[DFT-PBE] CsSrY2Te4 [No. 166]: V/N = 36 Å³ per atom
[DFT-PBE] B2 CaPd, (111) surface: workfunction = 3.2 eV
[DD-RSH-CAM with spin-orbit coupling] rhombohedral cesium germanium trichloride [No. 160]: calculated band-gap energy = 3.2 eV
[DFT-r2SCAN] Os2TiSi [No. 225]: V/N = 14 Å³ per atom
[DFT-HSE06] BaCu2O2 [No. 141]: calculated minimum direct band gap = 2.58 eV
[DFT-r2SCAN] Pd3ThSe4 [No. 223]: V/N = 22 Å³ per atom
[HSE (33% exact exchange) defect energies in mass action] GaAs, doped with 10^17.5 cm⁻³ Cd, grown at 675 °C with anion share 0.4: log10 of the hole concentration in cm⁻³ = 17.42, dopant supersaturation = -0.351 eV
[r2SCAN+rVV10] Zn2BeS3 [No. 44]: V/N = 18 Å³ per atom
[DFT-r2SCAN] Ce3ThN4 [Pm-3m]: calculated band-gap energy = 0.0 eV
[DFT-PBE] RbPt [P63/mmc]: density = 6.62 g/cm^3, ΔE vs. competing phases = 24 meV per atom, cohesive energy of the solid = 3.15 eV atom⁻¹, Fermi-level density of states = 0.51 per eV per atom
[DFT-PBE] LaIr [No. 225], (311) surface: workfunction = 2.5 eV
[VASP (LDA)] 30 nm of Ge with 6×10¹⁸ cm⁻³ As on 1×10¹⁷ cm⁻³ In, after 0.004 s at 700 °C: surface active concentration C_act = 0.6 10¹⁹ cm⁻³